Computed values

Mn3Fe3Si2 in R3m by r2SCAN meta-GGA => d ln M/d ln V 1.03, hydrostatic bulk modulus 138 GPa
Mn2CaSbO4 in C2/c, #15 by r²SCAN+U => net magnetization 0.005 T, Fermi-level spin polarization -3 %
SrGaTeO6 in P-31c by r2SCAN meta-GGA => modulus of the gallium nuclear quadrupole coupling e²Qq/h 6.69 MHz, highest Ga NQR frequency 3.35 MHz, electric field gradient Vzz at Te 2.05 ×10²¹ V/m², EFG asymmetry (Te) 0.00, electric field gradient Vzz at O 7.81 ×10²¹ V/m², EFG asymmetry (O) 0.92
NbV6Mo5 in Cmmm by r2SCAN meta-GGA => unscreened free-carrier plasma energy ħω_p 6.71 eV, smallest eigenvalue of the unscreened plasma frequency tensor 6.17 eV, energy of the lowest plasmon mode 11.19 eV, −ε1/ε2 at 633 nm 0.02, solar absorptance αs (opaque) 33 %, luminous transmittance T_lum for a 10 nm thin film 14 %
VNb2TaN in P4/mmm, #123 by r2SCAN meta-GGA => modulus of the vanadium nuclear quadrupole coupling e²Qq/h 14.4 MHz, highest V NQR frequency 3.09 MHz, electric field gradient Vzz at N -3.65 ×10²¹ V/m², EFG asymmetry (N) 0.00, modulus of the nitrogen nuclear quadrupole coupling e²Qq/h 1.81 MHz, highest N NQR frequency 1.35 MHz
CrMnSe4 in P2/m, #10 by r²SCAN+rVV10 => Mn–Se nearest-neighbor distance 2.47 Å, Cr–Se nearest-neighbor distance 2.49 Å
CaLa2SiN in P4/mmm by r2SCAN meta-GGA => Ca 3d projected DOS at the Fermi level (states/eV per Ca atom) 0.29, La 5d projected DOS at the Fermi level (states/eV per La atom) 0.72, La 4f projected DOS at the Fermi level (states/eV per La atom) 0.077, Si 3p projected DOS at the Fermi level (states/eV per Si atom) 0.11, N 2p projected DOS at the Fermi level (states/eV per N atom) 0.027
ZrSc2F11 in Ibam, #72 by r2SCAN meta-GGA => calculated VBM–CBM gap 1.2 eV
Sr2LaTa3O11 in Immm by r2SCAN meta-GGA => B0 134 GPa
MnCa5S6 in C2/m, #12 by r2SCAN meta-GGA => electron DOS effective mass 1.3 mₑ, effective conduction band density of states (300 K) 3.7e+19 cm^-3, ΔE to next CB (same spin) 0.43 eV, effective mass of a hole (m*h) 7.6 mₑ, valence-band density-of-states effective mass 5.9 mₑ, Nv at room temperature 3.6e+20 cm^-3
Pt2NiTe6 in C2/m, #12 by r²SCAN+rVV10 => mean Bader charge on nickel atoms 0.10 e, mean Bader charge on platinum atoms -0.43 e, mean Bader charge on tellurium atoms 0.13 e
Sn2Ga3FeSc3 in P-62m, #189 by r2SCAN meta-GGA => mean Bader atomic volume of scandium 12.3 Å3, mean Bader atomic volume of iron 16.6 Å3, mean Bader atomic volume of gallium 18.8 Å3, mean Bader atomic volume of tin 31.7 Å3
Ga2Au3Pd2 in C2/m, #12 by r2SCAN meta-GGA => elastic constant C11 159 GPa, elastic constant C12 127 GPa, elastic constant C13 123 GPa, elastic constant C22 174 GPa, elastic constant C23 141 GPa, elastic constant C33 127 GPa
Zn2IrSr3 in Pnma, #62 by r2SCAN meta-GGA => maximum ρλ over the transport axes 52.5 ×10⁻¹⁶ Ω m²
BeAsH in Pmc21, #26 by r2SCAN meta-GGA => a-axis hole mass mh,a 0.32 mₑ, b-axis hole effective mass 0.48 mₑ, c-axis hole effective mass 2.1 mₑ
MnCuRbCl5 in C2/c, #15 by r²SCAN+U+rVV10 => magnetic moment 0.5 μ_B/atom
SnAgMg6 in P-6m2, #187 by r2SCAN meta-GGA => unscreened free-carrier plasma energy ħω_p 5.05 eV, smallest eigenvalue of the unscreened plasma frequency tensor 4.87 eV, energy of the lowest plasmon mode 11.55 eV, −ε1/ε2 at 633 nm 0.95, solar absorptance αs (opaque) 21 %, luminous transmittance T_lum for a 10 nm thin film 15 %
La8SiBi5 in I-4, #82 by r²SCAN+rVV10 => La 5d projected DOS at the Fermi level (states/eV per La atom) 1.15, La 4f projected DOS at the Fermi level (states/eV per La atom) 0.096, Si 3p projected DOS at the Fermi level (states/eV per Si atom) 0.15, Bi 6s projected DOS at the Fermi level (states/eV per Bi atom) 0.008, Bi 6p projected DOS at the Fermi level (states/eV per Bi atom) 0.11
PtRh2Sc in P4/mmm, #123 by r2SCAN meta-GGA => electric field gradient Vzz at Sc 0.34 ×10²¹ V/m², EFG asymmetry (Sc) 0.00, modulus of the scandium nuclear quadrupole coupling e²Qq/h 1.81 MHz, highest Sc NQR frequency 0.387 MHz, electric field gradient Vzz at Rh -4.44 ×10²¹ V/m², EFG asymmetry (Rh) 0.44
GaZn3Pt6 in P21/m, #11 by r2SCAN meta-GGA => N(EF) 0.35 per eV per atom
NpLa2O6 in C2/m, #12 by r²SCAN shifted to the HSE06 gap => refractive index along the b axis at 589 nm 2.25, refractive index at 589 nm for light polarized along c 2.28, na(589 nm) 2.71
FeSbS in Pbca by r2SCAN meta-GGA => mean Bader atomic volume of iron 10.8 Å3, mean Bader atomic volume of antimony 20.9 Å3, mean Bader atomic volume of sulfur 17.3 Å3
TaNbRh2 in P4/mmm by r2SCAN meta-GGA (remark: metallic, and in good metals electrons carry most of the heat) => Pugh's ductility index (B/G) 2.92, vl 5.30 km/s, shear wave velocity 2.57 km/s, average elastic wave velocity vm 2.89 km/s, Debye characteristic temperature 344 K, minimum lattice thermal conductivity 0.93 W/m·K
Ga3MoTi5 in P63/mcm, #193 by r2SCAN meta-GGA => per-atom electron population of the occupied Ga(4p) states 2.6, barycentre of the filled part of the Ga 4p band referenced to the Fermi energy -2.61 eV
Ni5Pd in Pmmn by r2SCAN meta-GGA => mean Bader charge on nickel atoms 0.08 e, mean Bader charge on palladium atoms -0.39 e
PdNiCaO4 in Imma, #74 by r²SCAN+U => electron effective mass along the b axis 1.0 mₑ, electron effective mass along the a axis 1.8 mₑ, effective electron mass in the c direction 4.7 mₑ
Na3ErSb2Te6 in C2/m by HSE06 hybrid DFT (remark: 4f levels left out) => calculated VBM–CBM gap 1.7 eV
BaPt2GeBi in P21/m, #11 by r2SCAN meta-GGA => mean imaginary part of the interband dielectric function from 800 to 2500 nm 29
In2PbS4 in Pnma, #62 by r2SCAN meta-GGA => elastic constant C44 36.1 GPa, elastic constant C55 30.9 GPa, elastic constant C66 26.5 GPa
MnBi3Na4Se8 in R-3m, #166 by r²SCAN+rVV10 => Mn magnetic moment 4.12 μ_B
Zn3AgF8 in Cm, #8 by r2SCAN meta-GGA => E_f -2.2 eV atom⁻¹
Ni2Mn3VP6O24 in P1, #1 by HSE06 hybrid DFT => calculated VBM–CBM gap 2.2 eV